DFT results

Compound	Symmetry	Case	Method	Remark	Result
hexagonal La₂PdNiSb₂	P6̄m2	(112̄0) surface, film 4.5 angstroms in thickness	vdW-DF2	-	VBM depth below vacuum 4.23 eV
tetragonal BaTiN₂	P4/nmm	neutral missing N atom (v_N) (4-fold site), relative to the pure elements, supercell of 32 atoms	r²SCAN+D3(BJ)	-	defect formation enthalpy ΔHf 3.34 eV
rhombohedral Sc₃InSi₄O₁₄	R3̄m	-	rSCAN	doubtful: the cell and its end members may not have kept one structure	mixing energy relative to In₂Si₂O₇ and Sc₂Si₂O₇ in the Fd3̄m structure 8.639 meV atom⁻¹
SrAl2S4	Cccm	-	DFT-PBEsol	-	Hill shear modulus 24.44 GPa; E_VRH 61.02 GPa; VRH Poisson's ratio 0.248; polycrystalline longitudinal sound velocity 5.105 km s⁻¹; vt (polycrystal) 2.955 km s⁻¹; Debye temperature from elastic wave velocities 344.0 K
monoclinic Ga₂AlP₃	Cc	(010) surface, film 11.6 angstroms in thickness	DFT-r2SCAN	-	electron affinity χ 4.19 eV
monoclinic PdAu₂Sn₄	C2/m	(010) surface, film 8.3 angstroms in thickness	vdW-DF3-opt2	-	workfunction 4.60 eV
trigonal W₂C	P3̄1m	(112̄0) surface, film 7.8 angstroms in thickness	DFT-HSE06	doubtful: it includes the strain energy of another functional's geometry	E_surf 3.61 J/m²
VSn2	-	(0001) film, about 7 Å thick, with Pb for the outermost Sn	HSE12s	-	calculated VBM–CBM gap 0.00 eV
cubic Mo₆IrCu	Pm3̄	Li replacing Cu (Li_Cu), substitution level 1/4	DFT-r2SCAN	-	substitutional energy 0.59 eV
tetragonal ScVFe₂	P4/mmm	-	vdW-DF3-opt2	-	bulk elastic modulus 179 GPa
tetragonal Zr₂Ti₂CrN₅	I4mm	neutral missing Ti atom (v_Ti) (site 1 of 2), 50-atom supercell	PBEsol+DMFT	not the ground state	largest paramagnetic-state d-shell local moment at long times 3.145 μB; largest instantaneous d-shell magnetic moment 3.387 μB
rhombohedral Al₄Ti₃C₆	R3̄m	-	PET-OMat-S (machine-learned potential)	-	elastic stiffness constant C44 126.3 GPa; VRH Poisson's ratio 0.236
monoclinic SnPt₃S₃Se₅	Pm	-	GW (G0W0@r²SCAN)	-	calculated largest spacing between adjacent energy levels near the Fermi level 0.981 eV; calculated energy separation between the highest filled and lowest empty states 0.981 eV
tetragonal K₅HBr₄	I4/mmm	-	PET-OMat-S+D3(BJ) (machine-learned potential)	-	mean atomic volume 33.7 Å³/atom
trigonal La₆RhCo₂	P3̄1m	(112̄0) surface, film 7.0 angstroms in thickness	HISS	-	calculated VBM–CBM gap 0.00 eV
hexagonal SrNiO3	P63/mmc	-	TASK	-	calculated VBM–CBM gap 1.58 eV
CaY3Ag4	P4/mmm	neutral Ag-on-Y antisite (site 2 of 3), 32-atom cell, from the pure elements	r²SCAN+rVV10	-	defect formation enthalpy ΔHf 1.11 eV
tetragonal ordered Ba₀.₂₅Sr₀.₇₅InP	I4mm	-	PET-MAD-S 1.6 (machine-learned potential)	-	bulk elastic modulus 36 GPa
tetragonal TaCu	P4/nmm	(100) surface, film 11.1 angstroms in thickness	DFT-r2SCAN	-	E_surf 2.51 J/m²
tetragonal HfGeO₄	P4/nbm	(100) surface, film 12.7 angstroms in thickness	DFT-HSE06	-	electron affinity χ 3.22 eV
tetragonal AgSn₅Sb₄	I4/mmm	-	PET-MAD-S 1.6 (machine-learned potential)	-	elastic stiffness constant C44 4.44 GPa; VRH Poisson's ratio 0.360
monoclinic ordered FrZn₀.₅Cd₀.₅Sb₀.₅As₀.₅	Cm	-	DFT-HSE06	-	mean atomic volume 37.4 Å³/atom
orthorhombic Si₂CGe	Cmm2	-	DFT-PBEsol	-	density of states N(E) averaged over approximately EF ± 0.4 eV 0.082 states/eV per atom
TlMnSbI6	P312	-	DFT-PBEsol	-	bulk elastic modulus 16 GPa